| Formula | Space group | Theory | Conduction-band effective mass [m0] |
|---|---|---|---|
| LiP | P212121 | r2SCAN meta-GGA | 0.72 |
| Li3Tl3VCl8 | R-3m | r2SCAN+U+rVV10 | 0.44 |
| TaN | #109 | r2SCAN meta-GGA | 0.49 |
| CsTl2SF | P21/m | r2SCAN+rVV10 | 0.38 |
| MnAg₂SrCl₆ | #148 | r2SCAN+U+rVV10 | 0.40 |
| Re₂NiSr₄O₁₂ | #166 | r2SCAN+U | 2.20 |
| BaSr2CuF8 | P-1 | r2SCAN meta-GGA | 48.00 |
| TcF₆ | #62 | r2SCAN+rVV10 | 9.30 |
| C18H14N2 | P21 | r2SCAN+rVV10 | 9.80 |
| MnSO₄ | #63 | r2SCAN+U | 0.56 |
| Al₂Ga₃P₃S₃ | #25 | r2SCAN meta-GGA | 0.51 |
| C₂₈H₂₂Cl₄O₄ | #2 | r2SCAN+rVV10 | 1.60 |
| NpCoBa₂O₆ | #225 | r2SCAN+U | 9.60 |
| low-temperature PbTl₃Br₅ | - | r2SCAN+rVV10 | 0.89 |
| Ca₁₀P₆O₂₄S | #147 | r2SCAN meta-GGA | 0.96 |
| ZnNdAsO | #129 | r2SCAN meta-GGA | 0.26 |